Simulation summary

Task: estimate the r2SCAN result for monoclinic BaAuZn (space group C2/m).
Answer: zz component of the Au electric-field-gradient tensor in its principal axis system 18.7 ×10²¹ V/m² and EFG asymmetry parameter η at the Au site 0.30

Task: estimate the HSE06 result for a Sn substitutional on Bi in half-Heusler ZrCoBi.
Answer: transition level ε(0/−) measured from the VBM 0.48 eV and transition level ε(0/−) measured down from the CBM 0.83 eV

Q: What does HSE06 with spin–orbit coupling give for electrons in La2HfO5 (space group Pnma)?
A: The (S²σ/τ)_max at room temperature is 6.0 ×10¹⁰ W/(m K² s), the (S²σ/τ)_max at T = 600 K is 13 ×10¹⁰ W/(m K² s) and the (S²σ/τ)_max at T = 900 K is 19 ×10¹⁰ W/(m K² s).

Task: estimate the G0W0@HSE06 result for Ruddlesden-Popper Sr2TiO4 (space group I4/mmm) (on the r2SCAN structure).
Answer: calculated E$_g$ (direct) 4.44 eV

Task: estimate the r2SCAN result for tetragonal Cd$_2$OS (space group I$\bar{4}$2d).
Answer: polaron effective mass m$_p$* (holes) 1.2 m_0

Task: estimate the r²SCAN+rVV10 with HSE06 band edges result for R3m MoS2(0001) on P63/mmc K3Bi(0001) (remark: this method missed its lab check).
Answer: conduction band step from K$_3$Bi to MoS$_2$ 0.33 eV

Q: What does DD-RSH-CAM give for a Sb substitutional on Sn in tetragonal ordered ZnSn$_{0.5}$Si$_{0.5}$P$_2$ (space group I$\bar{4}$)?
A: The transition level ε(0/−) measured down from the CBM is 0.18 eV.

Q: What does r²SCAN+U give for monoclinic FeV$_3$O$_8$ (space group Cm)?
A: The one-dimensional rms displacement of Fe atoms at 298 K is 0.066 Å, the one-dimensional rms displacement of V atoms at 298 K is 0.063 Å and the one-dimensional rms displacement of O atoms at 298 K is 0.083 Å.

Task: estimate the r2SCAN result for trigonal NaTeF$_6$ (space group P312).
Answer: energy above the ground-state hull 96 meV atom⁻¹, cohesion energy 3.41 eV atom⁻¹, theoretical density 3.61 g/cm3 and formation energy E$_f$ calculated with spin–orbit coupling (SOC) -2.321 eV atom⁻¹

Task: estimate the r2SCAN result for monoclinic Ag$_6$AuIn$_2$ (space group C2/m).
Answer: zz component of the Au electric-field-gradient tensor in its principal axis system -7.99 ×10²¹ V/m², EFG asymmetry parameter η at the Au site 0.19, unsigned quadrupole coupling constant (QCC) of Au 106 MHz and max. NQR freq. (Au) 53.2 MHz

Q: What does r2SCAN give for monoclinic La$_4$IrSi (space group P2$_1$/m)?
A: The zz component of the Ir electric-field-gradient tensor in its principal axis system is -23.8 ×10²¹ V/m², the EFG asymmetry parameter η at the Ir site is 0.91, the unsigned quadrupole coupling constant (QCC) of Ir is 470 MHz and the max. NQR freq. (Ir) is 266 MHz.

Task: estimate the r2SCAN result for monoclinic AgZnGaS$_3$ (space group Cm).
Answer: one-dimensional rms displacement of Ag atoms at 0 K 0.053 Å, one-dimensional rms displacement of Zn atoms at 0 K 0.049 Å, one-dimensional rms displacement of Ga atoms at 0 K 0.044 Å and one-dimensional rms displacement of S atoms at 0 K 0.051 Å

Task: estimate the GW (G0W0@r²SCAN) result for orthorhombic Ag$_3$PSe$_4$ (space group Pmn2$_1$).
Answer: calculated band gap E$_g$ 1.6 eV

Task: estimate the r²SCAN with HSE06 band edges result for interstitial O in YBiO4 (space group P2/c) (in equilibrium with the phases into which the crystal would decompose) (remark: further charges may be stable).
Answer: formation energy E$_f$ of the defect with charge +2 for a Fermi level at the top of the valence band -0.73 eV

Task: estimate the r2SCAN result for orthorhombic SrAuGa$_3$ (space group Cmcm).
Answer: unsigned quadrupole coupling constant (QCC) of Au 160 MHz and max. NQR freq. (Au) 80.5 MHz

Q: What does r2SCAN give for hexagonal Sc$_3$Ni$_2$IrAl$_3$ (space group P$\bar{6}$2m)?
A: The zz component of the Ir electric-field-gradient tensor in its principal axis system is 5.46 ×10²¹ V/m², the EFG asymmetry parameter η at the Ir site is 0.00, the unsigned quadrupole coupling constant (QCC) of Ir is 108 MHz and the max. NQR freq. (Ir) is 53.8 MHz.

Task: estimate the r²SCAN+U+rVV10 result for K2Co(CO3)2·4H2O (space group P21/c) (at 300 K).
Answer: percentage contribution of four-phonon processes to the scattering of heat-carrying phonons 12 and 100 × κ$_C$/(κ$_P$ + κ$_C$) 43

Q: What does r2SCAN give for the 197Au Mössbauer parameters of monoclinic PdAuGe$_2$ (space group P2$_1$/m)?
A: The Au quadrupole splitting is 0.84 mm/s, the zz component of the Au electric-field-gradient tensor in its principal axis system is 7.46 ×10²¹ V/m² and the EFG asymmetry parameter η at the Au site is 0.63.

Q: What does r²SCAN+rVV10 give for the 193Ir Mössbauer spectrum of CoIrTe4 (space group P2/m)?
A: The Ir quadrupole splitting is 0.66 mm/s, the zz component of the Ir electric-field-gradient tensor in its principal axis system is 4.27 ×10²¹ V/m² and the EFG asymmetry parameter η at the Ir site is 0.08.

Task: estimate the r2SCAN result for Pt2Ga2Al (space group P-3m1).
Answer: zz component of the Pt electric-field-gradient tensor in its principal axis system -1.12 ×10²¹ V/m² and EFG asymmetry parameter η at the Pt site 0.00

Q: What does r²SCAN with spin–orbit coupling give for Ni2RuRh (space group Cm)?
A: The orbital magnetic moment of ruthenium with spins along [−0.57 0 1] is 0.002 μ_B, the orbital magnetic moment of rhodium with spins along [−0.57 0 1] is 0.003 μ_B, the orbital magnetic moment of ruthenium with spins along [0.48 0 1] is 0.004 μ_B and the orbital magnetic moment of rhodium with spins along [0.48 0 1] is 0.004 μ_B.

Task: estimate the r²SCAN with spin–orbit coupling result for trigonal CaTiIrO$_6$ (space group P$\bar{3}$1c).
Answer: orbital magnetic moment of iridium with spins along [0.22 0 1] -0.029 μ_B, orbital magnetic moment of oxygen with spins along [0.22 0 1] 0.013 μ_B, orbital magnetic moment of iridium with spins along [1 0 −0.06] -0.014 μ_B and orbital magnetic moment of oxygen with spins along [1 0 −0.06] 0.011 μ_B

Task: estimate the r2SCAN result for La2Ir (space group P42/mnm).
Answer: zz component of the La electric-field-gradient tensor in its principal axis system 6.17 ×10²¹ V/m², unsigned quadrupole coupling constant (QCC) of La 30.7 MHz, max. NQR freq. (La) 6.41 MHz, zz component of the Ir electric-field-gradient tensor in its principal axis system -17.6 ×10²¹ V/m² and EFG asymmetry parameter η at the Ir site 0.75

Task: estimate the r²SCAN with spin–orbit coupling result for rhombohedral Mg$_2$Sc$_3$VS$_8$ (space group R$\bar{3}$m).
Answer: orbital magnetic moment of vanadium with spins along [0.04 −0.04 1] -0.034 μ_B